1. Ce1 Na2 Ni1 O4 (space group P4<sub>1</sub>22): r2SCAN+U mass per unit volume 5.17 g/cm3, energy relative to the most stable decomposition products 51 meV atom⁻¹
2. Co1 Pt1 W1 (space group Imm2): DFT-r2SCAN mass per unit volume 17.53 g/cm3, energy relative to the most stable decomposition products 95 meV atom⁻¹, cohesive energy E<sub>c</sub> 6.20 eV/atom, density of states at the Fermi level 0.54 per eV per atom
3. Mo3 Re3 Tc2 Zr4 (space group R-3m): DFT-r2SCAN mass per unit volume 11.06 g/cm3, energy relative to the most stable decomposition products 37 meV atom⁻¹, cohesive energy E<sub>c</sub> 6.47 eV/atom, density of states at the Fermi level 0.88 per eV per atom
4. Al2 N3 Ti5 (space group R-3m): DFT-r2SCAN mass per unit volume 4.51 g/cm3, energy relative to the most stable decomposition products 9 meV atom⁻¹, cohesive energy E<sub>c</sub> 5.92 eV/atom, density of states at the Fermi level 0.53 per eV per atom
5. B1 Be1 Hf1 (space group P-6m2): r2SCAN+rVV10 mass per unit volume 9.82 g/cm3, energy relative to the most stable decomposition products 9 meV atom⁻¹, cohesive energy E<sub>c</sub> 6.29 eV/atom, density of states at the Fermi level 0.30 per eV per atom
6. Br1 Na3 Te2 (space group R-3c): r2SCAN+rVV10 mass per unit volume 3.65 g/cm3, energy relative to the most stable decomposition products 63 meV atom⁻¹, cohesive energy E<sub>c</sub> 2.75 eV/atom
7. B4 Si2 Ti4 Zn1 (space group Cmmm): DFT-r2SCAN mass per unit volume 4.74 g/cm3, energy relative to the most stable decomposition products 227 meV atom⁻¹, cohesive energy E<sub>c</sub> 5.61 eV/atom, density of states at the Fermi level 0.41 per eV per atom
8. In4 S1 Se3 (space group P6<sub>3</sub>mc): r2SCAN+rVV10 mass per unit volume 5.27 g/cm3, energy relative to the most stable decomposition products 8 meV atom⁻¹, cohesive energy E<sub>c</sub> 3.38 eV/atom
9. tetragonal TlF (space group P4/nmm): rev-vdW-DF2 mass per unit volume 8.00 g/cm3, energy relative to the most stable decomposition products 12 meV atom⁻¹; vs expt.: TlF (Pbcm): density = 8.23 g/cm³ (277 K)
10. Y<sub>2</sub>Si<sub>3</sub>O<sub>3</sub>N<sub>4</sub> melilite: DFT-r2SCAN mass per unit volume 4.30 g/cm3, energy relative to the most stable decomposition products 26 meV atom⁻¹, cohesive energy E<sub>c</sub> 6.50 eV/atom
11. Ni2 O4 Zn1 (space group I4<sub>1</sub>/a): r2SCAN+U mass per unit volume 5.95 g/cm3, energy relative to the most stable decomposition products -20 meV atom⁻¹
12. Ni4 O9 Ta2 (space group P-3c1): r2SCAN+U mass per unit volume 7.73 g/cm3, energy relative to the most stable decomposition products 17 meV atom⁻¹
13. Cs3 K1 O4 Sn1 (space group P2<sub>1</sub>/c): DFT-r2SCAN mass per unit volume 4.69 g/cm3, energy relative to the most stable decomposition products -9 meV atom⁻¹, cohesive energy E<sub>c</sub> 3.59 eV/atom
14. Bi2SbAs (space group Fd-3m): r2SCAN+rVV10 mass per unit volume 8.80 g/cm3, energy relative to the most stable decomposition products 68 meV atom⁻¹, cohesive energy E<sub>c</sub> 2.70 eV/atom, density of states at the Fermi level 0.14 per eV per atom
15. Ni4 Si1 Te2 (space group R-3m): DFT-r2SCAN mass per unit volume 7.24 g/cm3, energy relative to the most stable decomposition products 45 meV atom⁻¹, density of states at the Fermi level 0.60 per eV per atom
16. Be5 Si3 (space group P6<sub>3</sub>/mmc): DFT-PBEsol mass per unit volume 2.17 g/cm3, energy relative to the most stable decomposition products 325 meV atom⁻¹, density of states at the Fermi level 0.29 per eV per atom
17. Ag4 Hf3 S8 (space group P4<sub>3</sub>32): DFT-r2SCAN mass per unit volume 6.35 g/cm3, energy relative to the most stable decomposition products 38 meV atom⁻¹, cohesive energy E<sub>c</sub> 4.71 eV/atom
18. At6 Li3 Lu1 (space group C2): r2SCAN+rVV10 mass per unit volume 6.49 g/cm3, energy relative to the most stable decomposition products 33 meV atom⁻¹
19. body-centered tetragonal ZnO: r2SCAN+rVV10 mass per unit volume 5.53 g/cm3, energy relative to the most stable decomposition products 38 meV atom⁻¹, cohesive energy E<sub>c</sub> 3.89 eV/atom; vs expt.: ZnO (P63mc): cohesive energy = 3.8 eV per atom (heat of atomization, solid oxide); ZnO (phase not stated): density = 5606 kg/m³ (hexagonal)
20. Zr(TeO3)2 (space group Pa-3): r2SCAN+rVV10 mass per unit volume 4.35 g/cm3, energy relative to the most stable decomposition products 64 meV atom⁻¹, cohesive energy E<sub>c</sub> 5.08 eV/atom
21. MgTe2 (space group Pnnm): r2SCAN+rVV10 mass per unit volume 5.15 g/cm3, energy relative to the most stable decomposition products 45 meV atom⁻¹, cohesive energy E<sub>c</sub> 2.94 eV/atom
22. Be1 Cd1 Cu1 Ga1 Te4 (space group I-4): DFT-r2SCAN mass per unit volume 5.72 g/cm3, energy relative to the most stable decomposition products 20 meV atom⁻¹, cohesive energy E<sub>c</sub> 3.00 eV/atom
23. Ca1 N8 Y7 (space group Fm-3m): DFT-r2SCAN mass per unit volume 5.46 g/cm3, energy relative to the most stable decomposition products 42 meV atom⁻¹, cohesive energy E<sub>c</sub> 6.11 eV/atom, density of states at the Fermi level 0.37 per eV per atom
24. In1 S4 Sc2 (space group C2/m): DFT-r2SCAN mass per unit volume 3.48 g/cm3, energy relative to the most stable decomposition products 61 meV atom⁻¹